* cubic CaMgZnAl in F-43m, at 4.5 gigapascals: PET-MAD-S 1.6 (machine-learned potential) (remark: without LO-TO splitting) highest Γ-point phonon frequency 283 1/cm